r²SCAN run on LiBeAs (P63mc, no. 186), neutral V_Be defect, 72-atom supercell, referenced to the pure elements finished: energy of formation = 1.24 eV
GGA-PBEsol run on Mn2RuC6N6 (P-31m, no. 162), neutral Ru_Mn defect, 30-atom supercell, referenced to the pure elements finished: energy of formation = 2.09 eV